According to r2SCAN+D3(BJ)-ATM, tetragonal ZrNbSn (I4/mmm) (+2% biaxial strain in the (110) plane) has a DOS within ~0.2 eV of EF of 0.539 states/eV per atom, an energy relative to the unstrained structure of 16.58 meV/atom and an average in-plane stress (σxx + σyy)/2 (tensile > 0) of 6.044 GPa.
At the DFT-r2SCAN level, tetragonal In4PAs2Sb (I-42m) shows a lowest optical phonon frequency at Γ (imaginary shown as negative) of 51.70 1/cm, an average lattice thermal conductivity at 300 K of 15.64 W m-1 K-1, a κ_lat ⊥ c at 300 K of 15.77 W m-1 K-1, a c-axis component of the lattice thermal conductivity tensor at 300 K of 15.39 W m-1 K-1 and an average lattice thermal conductivity of the isotopically pure crystal at 300 K of 15.69 W m-1 K-1.